Compound & Space group & Case & Functional & Density of states within about 0.4 eV of the Fermi energy [states/eV per atom] \\
\hline
orthorhombic Mn$_{2}$B (dimanganese boride) & Fddd, orthorhombic & biaxially strained by -1.5% in the (100) plane & TPSS & 0.940 \\
monoclinic Rh$_{6}$PdCu & C2/m, monoclinic & +1.5% biaxial (001) strain at constant perpendicular cell length & HSE06 & 0.905 \\
tetragonal HfZr$_{2}$Li$_{3}$ & I4/mmm, tetragonal & - & GGA-PBEsol & 1.036 \\
Nb8Sn3AuC4 & Imm2 & at 1.5 GPa & LDA & 0.504 \\